Within r2SCAN+D3(BJ)-ATM, ordered Ti0.5Zr0.5C (1 1 0) (space group P4/mmm) (t_film = 11.4 Å) is found to have an E_surf of 1.81 J/m2.
The (001) surface of Na3AsS4 (space group I-43m) (10.5 Å film) was studied in PBEsol, where its ionization energy equals 5.97 eV.
Cd substituting for Mg in Ca2Mg3In (space group R-3m) (1 in 12) was studied in PBEsol, where its electronic DOS in a window of about ±0.4 eV centered on the Fermi energy equals 0.602 states/eV per atom.
The (010) surface of Li2TaNbO6 (space group Amm2) (13.1 Å film) was studied in PBE, where its electron affinity χ equals 4.16 eV.
Within PBEsol, Pd3Ni (0 0 1) (space group C2/c) (t_film = 4.4 Å) is found to have an E_surf of 1.73 J/m2.
A sheet of MnBiSbTe4 was studied in PBEsol, where its lattice parameter a equals 4.216 angstrom and its height difference Δz between the highest and lowest atoms equals 10.64 angstrom.
ordered AlAs0.5Sb0.5 (space group Cm) was studied in revPBE (remark: doubtful: it includes the strain energy of another functional's geometry), where its enthalpy of formation equals -0.32 eV per atom.
Within PBE, Ti5C2N3 (1 0 0) (space group C2/m) (t_film = 17.5 Å) is found to have an E_surf of 3.84 J/m2.
Within r2SCAN+D3(BJ), α-BeI2 (space group Ibam) is found to have a static ε_r of 4.6.
Within HSE06, In2GaAlP4 (0 1 0) (space group Cm) (t_film = 10.0 Å) is found to have a computed band gap of 1.79 eV. As measured, bulk Al0.25Ga0.25In0.5P (alloy, F-43m) has a band gap of 2.25 eV (disordered alloy, at direct-indirect crossover composition).
Sb on the Ge site (Sb_Ge) in ordered Ge0.5Si0.5O2 (space group I41md) (on 1 of 6 sublattice sites) was studied in MACE-MPA-0+D3(BJ) (machine-learned potential), where its substitutional energy equals 2.05 eV.
Cd on the In site (Cd_In) (site 1 of 3) in In3GaSe3S (space group P3m1) ((0001) biaxial strain ε_∥ = +3% (ordered-cell indexing), 1 of 12 sublattice sites) was studied in PBE+D3(BJ) (remark: doubtful), where its total magnetic moment per cell equals 0.202 Bohr magnetons and its maximum atom-resolved spin moment equals 0.015 Bohr magnetons.